Simulation summary

Q: What does DFT (r2SCAN) give for AgSn4 (space group Ccce)?
A: The formation energy from the elements is 0.15 eV atom⁻¹.

Q: What does r2SCAN+D3(BJ) give for ordered W0.75Mo0.25SeTe (space group Cm) (-1% uniaxial strain along [100])?
A: The cell length a is 28.01 Å, the lattice parameter b is 3.418 Å, the lattice parameter c is 5.909 Å, the theoretical density is 8.843 g/cm³, the mean nearest-neighbor separation is 2.592 Å and the shortest Mo–neighbor distance in the first coordination shell is 2.539 Å.

Task: estimate the SevenNet-l3i5 (machine-learned potential) result for Cu2NiAl2B2 (space group Cmmm).
Answer: incompressibility 153 GPa

Task: estimate the DFT-PBEsol result for CaAgGa3 (space group I-4m2).
Answer: single-crystal elastic constant C33 116.6 GPa, single-crystal elastic constant C44 29.32 GPa, Poisson's ratio (Voigt–Reuss–Hill average) 0.318, isotropic aggregate VP 4.114 km s⁻¹, vt (polycrystal) 2.124 km s⁻¹ and elastic Debye temperature θD 263.3 K